Simulation summary

According to PBEsol + Kubo-Greenwood, random substitution of tantalum by titanium in ditantalum nitride (#164) (18% of Ta sites, equivalent to 12.1 per 100 total lattice sites, no thermal vibrations, isotropic average) (remark: not checked against measurements; the extrapolation to zero broadening is over 20% unsure) has a ρ_res of 9.2 micro-ohm cm and a residual electrical resistivity normalized by defect concentration of 0.76 μΩ cm per % of sites.
According to PBEsol + Kubo-Greenwood, oxygen atoms inserted at random interstitial positions in palladium silicide (#189) (concentration of 3.2 per 100 host sites, no thermal vibrations, isotropic average) (remark: not checked against measurements; part may come from the host's own distortion; many defects may have changed form on relaxing; a cell changed shape, which a film might not allow) has a ρ_res of 117 micro-ohm cm and a residual electrical resistivity normalized by defect concentration of 37 μΩ cm per % of sites.